## the Σ77 (645)[11-2] symmetric tilt grain boundary in fcc Ir
LAK + Landauer transport results
remark: the same calculation in r2SCAN missed its lab check
specific resistance: 0.515 fΩ m²
average electron reflection coefficient: 49.3 %
G/A (Landauer): 0.9580 ×10¹⁵ S/m²

## the Σ13 (510)[001] symmetric tilt grain boundary in fluorite CoSi2
LDA + Landauer transport results
remark: the same calculation in r2SCAN missed its lab check on pure metals' clean boundaries; its magnetic state is unsure
specific resistance: 1.45 fΩ m²
average electron reflection coefficient: 54.0 %
G/A (Landauer): 0.3730 ×10¹⁵ S/m²

## the fcc Ir(111) / 1 atomic plane of bcc W(110) / fcc Ir(111) junction, listed from the bottom up, matched at 15:14:15 surface cells, strained by up to 1.8%, each crystal's close-packed rows turned from the last one's by 11° then 11°, the two leads twinned
PBEsol + Landauer transport results
remark: the same calculation in r2SCAN missed its lab check on sharp joins of pure metals; an idealized interface; a layer is distorted or partly rebuilt
specific resistance: 0.939 fΩ m²
average electron reflection coefficient: 64.1 %
G/A (Landauer): 0.6826 ×10¹⁵ S/m²

## the Σ33 (118)[1-10] symmetric tilt grain boundary in bcc Mo
r2SCAN + Landauer transport results
remark: this method missed its lab check
specific resistance: 0.714 fΩ m²
average electron reflection coefficient: 46.9 %
G/A (Landauer): 0.6571 ×10¹⁵ S/m²

## asymmetric 21.8° grain boundary (1 -5 3)/(1 -17 5) (Σ21) in CsCl-type IrAl
LAK + Landauer transport results
remark: the same calculation in r2SCAN missed its lab check on pure metals' clean boundaries; may not be converged
specific resistance: 7.96 fΩ m²
mean reflection coefficient for electrons arriving from the (1 -5 3) grain: 69.5 %
mean reflection coefficient for electrons arriving from the (1 -17 5) grain: 69.2 %
G/A (Landauer): 0.08709 ×10¹⁵ S/m²

## the (11-26) twin boundary in WC-type MoP
r2SCAN + Landauer transport results
remark: this method missed its lab check on pure metals' clean boundaries
specific resistance: 1.69 fΩ m²
average electron reflection coefficient: 55.2 %
G/A (Landauer): 0.3266 ×10¹⁵ S/m²

## junction of two fcc Rh(111) electrodes with 7.1 B atoms per nm² between them, listed from the bottom up, close-packed rows parallel, the two leads twinned
LAK + Landauer transport results
remark: the same calculation in r2SCAN missed its lab check on sharp joins of pure metals; an idealized interface
specific resistance: 0.639 fΩ m²
average electron reflection coefficient: 58.6 %
G/A (Landauer): 0.9174 ×10¹⁵ S/m²

## CsCl-type RhAl(110) / about 10 Å of melt-quenched TiN / CsCl-type RhAl(110) junction, mean of 3 small samples, listed from the bottom up, close-packed rows parallel
r2SCAN + Landauer transport results
remark: this method missed its lab check on sharp joins of pure metals; a learned potential made the glass
specific resistance: 11.1 fΩ m²

## junction of two fcc Cu(111) electrodes with 12 C atoms per nm² between them, listed from the bottom up, close-packed rows parallel, the two leads twinned
PBEsol + Landauer transport results
remark: the same calculation in r2SCAN missed its lab check on sharp joins of pure metals; an idealized interface; a lower structure may exist
specific resistance: 0.806 fΩ m²
average electron reflection coefficient: 47.3 %
G/A (Landauer): 0.5872 ×10¹⁵ S/m²

## N-terminated rock-salt TaN(111)/fcc Ir(111) interface, from bottom to top, interface supercell of 3:4 surface cells, strain no more than 0.5%, close-packed rows 30° off those of the crystal before
PBEsol + Landauer transport results
remark: the same calculation in r2SCAN missed its lab check on sharp joins of pure metals; an idealized interface
specific resistance: 1.73 fΩ m²
mean electron reflectivity (incidence from the lower TaN): 74.0 %
mean electron reflectance for downward incidence from the upper Ir: 77.1 %
G/A (Landauer): 0.4368 ×10¹⁵ S/m²

## the L12 Al3Sc(111) / 11.5 N atoms per nm² / L12 Al3Sc(111) junction, listed from the bottom up, close-packed rows parallel, the two leads aligned
PBEsol + Landauer transport results
remark: the same calculation in r2SCAN missed its lab check on sharp joins of pure metals; an idealized interface
specific resistance: 2.97 fΩ m²
average electron reflection coefficient: 61.6 %
G/A (Landauer): 0.2078 ×10¹⁵ S/m²

## fcc Ir(111) / one sheet of 2H-MoS2 / fcc Ir(111) junction, listed from the bottom up, matched at 4:3:4 surface cells, strained by up to 0.7%, each crystal's close-packed rows turned from the last one's by 30° then 30°, the two leads aligned, taking the sheet's zigzag rows
LAK + Landauer transport results
remark: the same calculation in r2SCAN missed its lab check on sharp joins of pure metals; an idealized interface
specific resistance: 1.87 fΩ m²
average electron reflection coefficient: 77.4 %
G/A (Landauer): 0.4144 ×10¹⁵ S/m²

## Σ21 (541)[-111] symmetric tilt grain boundary in CsCl-type RuAl
r2SCAN + Landauer transport results
remark: this method missed its lab check on pure metals' clean boundaries
specific resistance: 0.722 fΩ m²
average electron reflection coefficient: 49.6 %
G/A (Landauer): 0.6870 ×10¹⁵ S/m²

## the bcc Mo(110) / Al3-terminated C15 Al2La(111) junction, listed from the bottom up, matched at 12:3 surface cells, strained by up to 2.7%, close-packed rows parallel
LAK + Landauer transport results
remark: the same calculation in r2SCAN missed its lab check on sharp joins of pure metals; an idealized interface
specific resistance: 2.93 fΩ m²
mean electron reflectivity seen from the lower Mo: 79.7 %
mean backscattering probability for electrons from the upper Al2La: 50.4 %
G/A (Landauer): 0.2218 ×10¹⁵ S/m²

## the C11b WSi2(110) / 7.1 O atoms per nm² / C11b WSi2(110) junction, listed from the bottom up, close-packed rows parallel
PBEsol with spin–orbit coupling + Landauer transport results
remark: the same calculation in r2SCAN missed its lab check on sharp joins of pure metals; an idealized interface; sensitive to the cell, as the crystal has few channels; may not be converged; a lower structure may exist
specific resistance: 11.1 fΩ m²
average electron reflection coefficient: 59.5 %
G/A (Landauer): 0.05383 ×10¹⁵ S/m²

## fcc Rh(111) / 7 atomic planes of N-terminated WC-type TaN(0001) / fcc Rh(111) junction, lowest layer named first, shared in-plane supercell holding 16:13:16 surface cells, peak strain 1%, angle between close-packed rows across the lower interface 14°, across the upper 14°, metal on the two sides in twinned orientations
PBEsol + Landauer transport results
remark: the same calculation in r2SCAN missed its lab check on sharp joins of pure metals; an idealized interface
specific resistance: 8.14 fΩ m²
average electron reflection coefficient: 94.8 %
G/A (Landauer): 0.1164 ×10¹⁵ S/m²

## hcp Ru(0001) / 7.2 Cl atoms per nm² / CsCl-type RuAl(110) junction, layers bottom-up, 15:8 surface cells, max. strain 2%, close-packed directions parallel
PBEsol + Landauer transport results
remark: the same calculation in r2SCAN missed its lab check on sharp joins of pure metals; an idealized interface; a lower structure may exist
specific resistance: 2.54 fΩ m²
mean electron reflectivity seen from the lower Ru: 81.2 %
mean backscattering probability for electrons from the upper RuAl: 77.1 %
G/A (Landauer): 0.3116 ×10¹⁵ S/m²

## (21-31) twin boundary in WC-type WC
PBEsol with spin–orbit coupling + Landauer transport results
remark: the same calculation in r2SCAN missed its lab check on pure metals' clean boundaries
specific resistance: 10.5 fΩ m²
average electron reflection coefficient: 74.4 %
G/A (Landauer): 0.07068 ×10¹⁵ S/m²

## fcc Cu(111) / 1 atomic plane of bcc Ta(110) / fcc Cu(111) junction, stacking sequence from the bottom, 14:10:14 surface-cell match, coherency strain at most 2.1%, relative azimuthal rotation of close-packed rows between neighbours 9° then 9°, untwinned leads of identical orientation
LAK + Landauer transport results
remark: the same calculation in r2SCAN missed its lab check on sharp joins of pure metals; an idealized interface; a layer is distorted or partly rebuilt; a lower structure may exist
specific resistance: 0.995 fΩ m²
average electron reflection coefficient: 52.6 %
G/A (Landauer): 0.5289 ×10¹⁵ S/m²

## CsCl-type NiAl(110) / about 5 Å of melt-quenched TaN / CsCl-type NiAl(110) junction, lowest-energy of 3 small samples, layers listed bottom to top, close-packed rows parallel
PBEsol + Landauer transport results
remark: the same calculation in r2SCAN missed its lab check on sharp joins of pure metals; a learned potential made the glass; the film has reacted with the leads
specific resistance: 2.54 fΩ m²
average electron reflection coefficient: 72.7 %
G/A (Landauer): 0.2860 ×10¹⁵ S/m²

## Σ19 (331)[1-10] symmetric tilt grain boundary in fluorite NiSi2
PBEsol + Landauer transport results
remark: the same calculation in r2SCAN missed its lab check on pure metals' clean boundaries
specific resistance: 1.84 fΩ m²
average electron reflection coefficient: 52.1 %
G/A (Landauer): 0.2837 ×10¹⁵ S/m²

## NiSi grain boundary (MnP structure type, asymmetric, 56°, planes (1 0 2)/(-4 3 -2))
LAK + Landauer transport results
remark: the same calculation in r2SCAN missed its lab check on pure metals' clean boundaries; a lower structure may exist
specific resistance: 2.67 fΩ m²
mean reflection coefficient for electrons arriving from the (1 0 2) grain: 60.2 %
mean reflection coefficient for electrons arriving from the (-4 3 -2) grain: 62.2 %
G/A (Landauer): 0.2292 ×10¹⁵ S/m²

## Σ19 (331)[1-10] symmetric tilt grain boundary in rock-salt HfN
PBEsol with spin–orbit coupling + Landauer transport results
remark: the same calculation in r2SCAN missed its lab check on pure metals' clean boundaries
specific resistance: 1.23 fΩ m²
average electron reflection coefficient: 58.4 %
G/A (Landauer): 0.4730 ×10¹⁵ S/m²

## fcc Rh(111) / Si-terminated fluorite CoSi2(111) junction, from bottom to top, interface supercell of 13:7 surface cells, strain no more than 1.3%, close-packed rows 5° off those of the crystal before
PBEsol + Landauer transport results
remark: the same calculation in r2SCAN missed its lab check on sharp joins of pure metals; an idealized interface
specific resistance: 1.78 fΩ m²
mean electron reflectivity seen from the lower Rh: 82.3 %
mean backscattering probability for electrons from the upper CoSi2: 54.2 %
G/A (Landauer): 0.3833 ×10¹⁵ S/m²

## the bcc Mo(110) / 4 atomic planes of W2N (fcc metal with ordered N in half of its octahedral holes)(001) / bcc Mo(110) junction, listed from the bottom up, matched at 8:3:8 surface cells, strained by up to 2.6%, each crystal's close-packed rows turned from the last one's by 8° then 8°
r2SCAN + Landauer transport results
remark: this method missed its lab check on sharp joins of pure metals; an idealized interface; a layer is distorted or partly rebuilt; a lower structure may exist
specific resistance: 2.38 fΩ m²
average electron reflection coefficient: 73.3 %
G/A (Landauer): 0.3084 ×10¹⁵ S/m²

## the hcp Ru(0001) / 7 B atoms per nm² / hcp Ru(0001) junction, listed from the bottom up, close-packed rows parallel
PBEsol + Landauer transport results
remark: the same calculation in r2SCAN missed its lab check on sharp joins of pure metals; an idealized interface
specific resistance: 0.498 fΩ m²
average electron reflection coefficient: 45.7 %
G/A (Landauer): 0.9174 ×10¹⁵ S/m²

## (31-44) twinning boundary in Hf (hcp)
r2SCAN + Landauer transport results
remark: this method missed its lab check
specific resistance: 2.30 fΩ m²
average electron reflection coefficient: 54.7 %
G/A (Landauer): 0.2381 ×10¹⁵ S/m²

## the bcc Mo(110) / bcc W(110) junction, mean of 3 small samples, listed from the bottom up, strained by up to 0.3%, close-packed rows parallel, with about 50% of the atoms exchanged at random between the two interfacial planes
r2SCAN + Landauer transport results
remark: this method missed its lab check on sharp joins of pure metals; the mixing is imposed, and needn't be stable
specific resistance: 0.277 fΩ m²

## asymmetric 46.8° grain boundary (1 -12 8)/(14 -3 2) (Σ19) in CsCl-type NiAl
LAK + Landauer transport results
remark: the same calculation in r2SCAN missed its lab check on pure metals' clean boundaries; a form of nearly equal energy has another resistance
specific resistance: 0.820 fΩ m²
mean reflection coefficient for electrons arriving from the (1 -12 8) grain: 46.3 %
mean reflection coefficient for electrons arriving from the (14 -3 2) grain: 44.2 %
G/A (Landauer): 0.5516 ×10¹⁵ S/m²

## Σ11 (332)[1-10] symmetric tilt grain boundary in bcc Ta
PBEsol + Landauer transport results
remark: the same calculation in r2SCAN missed its lab check
specific resistance: 0.677 fΩ m²
average electron reflection coefficient: 54.5 %
G/A (Landauer): 0.8038 ×10¹⁵ S/m²

## Si-terminated fluorite NiSi2(111) / 7 atomic planes of Ti-terminated rock-salt TiN(111) / Si-terminated fluorite NiSi2(111) junction, lowest layer named first, shared in-plane supercell holding 7:12:7 surface cells, peak strain 1.9%, angle between close-packed rows across the lower interface 11°, across the upper 11°, metal on the two sides in twinned orientations
r2SCAN + Landauer transport results
remark: this method missed its lab check on sharp joins of pure metals; an idealized interface
specific resistance: 7.72 fΩ m²
average electron reflection coefficient: 80.8 %
G/A (Landauer): 0.1048 ×10¹⁵ S/m²

## structure with 4 atomic layers of bcc molybdenum (110) sandwiched between fcc rhodium (111) leads, lowest layer named first, shared in-plane supercell holding 6:5:6 surface cells, peak strain 3%, angle between close-packed rows across the lower interface 19°, across the upper 19°, metal on the two sides in twinned orientations
LAK + Landauer transport results
remark: the same calculation in r2SCAN missed its lab check on sharp joins of pure metals; an idealized interface; a lower structure may exist
specific resistance: 1.73 fΩ m²
average electron reflection coefficient: 79.6 %
G/A (Landauer): 0.4611 ×10¹⁵ S/m²